YInV2O8(100) surface (I-4m2, #119), 7.0 Å film by DFT-HSE06 => electron affinity (EA) 4.17 eV
Ba2CaTeO6, (110)-oriented film, about 12 Å thick by DFT-PBEsol => electron affinity (EA) 2.85 eV